Crystal	Theory	Remark	Result
Zr diffusing along the (11-21)[1-100] STGB of hcp Ru	DFT (r2SCAN)	this method missed its lab check	energy of substitutional Zr relative to the lowest-energy Zr configuration there 0.00 eV; E(Zr_Ru + V_Ru pair) − E(most stable Zr state there) 1.22 eV
migration of Zr atoms through the bulk copper lattice	DFT (r2SCAN)	this method missed its lab check	energy of substitutional Zr relative to the lowest-energy Zr configuration there 0.00 eV; E(Zr_Cu + V_Cu pair) − E(most stable Zr state there) 0.86 eV